{"formula": "Hg₂PbSiP₄", "sg": "I4̄", "xc": "HSE06 hybrid DFT", "cell volume per atom [Å3/atom]": 23.8}
{"formula": "Zr₂CoNi", "sg": "Amm2", "xc": "GAM", "cell volume per atom [Å3/atom]": 16.8}
{"formula": "InGaTe3", "sg": "P63/mmc", "xc": "DFT (PBEsol)", "cell volume per atom [Å3/atom]": 31.5}
{"formula": "MoSn₂S₆", "sg": "P3̄1m", "xc": "rev-vdW-DF2", "cell volume per atom [Å3/atom]": 21.7}